Calculated properties

hybrid DFT (HSE06) gives Ta9Pd25Si2 [C2] (distant dopant pair) (remark: doubtful: it includes the strain energy of another functional's geometry) an E_int of the pair (< 0 for attraction) of 1.085 eV.
DFT (PBEsol) predicts that Si substituting for N (site 3 of 7) in Y3Sc4N7 [Imm2] (1 in 14) has a ΔE_sub of 5.50 eV.
DFT (r2SCAN) gives Ni substituting for Au in CaAu2Al [P63/mmc] (6.25% Ni) a DOS within ~0.4 eV of E_F of 0.386 states/eV per atom.
DFT (PBEsol) predicts that a substitutional silver impurity at the copper site (site 1 of 2) in tricopper silicide (Cu3Si) [Pmmn] (1 in every 24 substituted) has a ΔE_sub of 0.73 eV.
DFT (r2SCAN) predicts that Sn3Ge2 [Cm] has a unit cell dimension a of 14.58 angstrom, a length of lattice vector b of 4.392 angstrom and a c-axis length of 10.75 angstrom.
HISS predicts that Au2Ga2Sn (0001) [P63/mmc] (6.4 Å slab) (remark: doubtful) has a vacuum work function of 4.38 eV.
PET-OMat-S (machine-learned potential) predicts that YCo2Ge2 [I4/mmm] has a cell volume per atom of 15.9 A^3/atom.
DFT-LDA gives ordered Cd0.6Zn0.4S0.2Se0.8 [Cm] a calculated largest E_g near the Fermi energy of 0.434 eV and a calculated occupied-unoccupied gap of 0.434 eV.
hybrid DFT (HSE06) predicts that a neutral aluminum-on-gallium antisite (site 2 of 3) in Ga2AlP3 [P-4m2] (supercell of 48 atoms) has a calculated largest E_g near the Fermi energy of 2.280 eV and a calculated occupied-unoccupied gap of 2.280 eV.
PBEsol+DMFT predicts that a substitutional ruthenium impurity at the iron site in L21 Co2FeAl (1 in every 8 substituted) has a maximum dynamically screened moment of a d shell in the paramagnetic state of 2.573 μ_B and a max. instantaneous d moment of 2.785 μ_B.
PBEsol+SOC predicts that the (100) surface of UNiSb2 [P4/nmm] (8.6 Å film) (remark: doubtful: the cells may be in different spin or electronic states, so their differences needn't come from the stated change) has a net magnetic moment μ of 0.38 μB/atom.
DFT (PBEsol) gives Zr5Ru4Ni (110) [P4/mmm] (6.8 Å slab) a vacuum work function of 4.27 eV.
rVV10 gives a substitutional arsenic impurity at the selenium site (3-fold site) in In2ZrSe3 [P21/m] (1 in every 12 substituted) a ΔE_sub of 1.29 eV.
MACE-MPA-0 (machine-learned potential) gives TiCo5Al4 [P4/mmm] a ΔH_f of -0.57 eV per atom.
DFT (PBEsol) predicts that the neutral lithium interstitial in Ge6STe5 [P1] (supercell of 24 atoms) has a maximum atomic displacement in the host lattice of 0.643 angstrom.
hybrid DFT (HSE06) gives ordered Zr3NiSi2.5Ge0.5 [P1] (distant dopant pair) a DOS within ~0.4 eV of E_F of 0.353 states/eV per atom.
SCAN+rVV10 predicts that RbO2I [Cmcm] has a calculated band gap E_g of 0.70 eV.
DFT (r2SCAN) gives the (110) surface of CoNiCu3 [I4mm] (7.0 Å film) a net magnetic moment μ of 0.52 μB/atom.
DFT (PBEsol) predicts that the (110) surface of TiTaIr2 [P4/mmm] (6.1 Å film) has a DOS within ~0.2 eV of E_F of 0.868 states/eV per atom.
DFT (r2SCAN) gives ordered GeTe0.5S1.5 [C2] a ΔH_f of -0.30 eV per atom.
DFT (r2SCAN) predicts that MnFeCo3PtNi2 [P2/m] has a ΔH_f of -0.16 eV per atom.
DD-PBE0 predicts that Ga6As5Sb [Pm] has a calculated largest E_g near the Fermi energy of 0.407 eV and a calculated occupied-unoccupied gap of 0.407 eV.
DFT (r2SCAN) gives Co3PdNi (001) [Cmcm] (6.0 Å slab) a net magnetic moment μ of 1.36 μB/atom.
r²SCAN+D3(BJ)-ATM predicts that Ca6IrAg5 (100) [Cmmm] (7.6 Å slab) (remark: doubtful) has a DOS within ~0.2 eV of E_F of 0.452 states/eV per atom.